Calculated properties

Compound; Symmetry; Case; Functional; Remark; Result
trigonal Co₃Ni₂Cu₅; P3m1; iron substituting for copper (Fe(Cu)) (site 1 of 5), 20% Fe; PBEsol+SOC; -; "D(E) averaged from about 0.4 eV below to about 0.4 eV above EF 0.885 states/eV per atom; net μ_spin per cell 8.331 μB; maximum local spin moment 2.365 μB; maximum magnitude of the site-projected orbital moment 0.096 μB"
rhombohedral Ti₈C₅; R3̄m; silicon substituting for carbon (Si(C)) (site 3 of 3), 1 in 10; HSE06; doubtful: the average over energy may be far from the value at the Fermi level itself, and can even change the other way; D(E) averaged from about 0.4 eV below to about 0.4 eV above EF 0.347 states/eV per atom
tetragonal CaPb₄Te₄Se; I4/m; -; r2SCAN; -; volume per atom 33.5 Å³/atom
Sb2Se2Te; R3m; Re substituting for Sb (next to 6 Se), 12.5% Re; BEEF-vdW; -; "net μ_spin per cell 2.001 μB; maximum local spin moment 1.310 μB"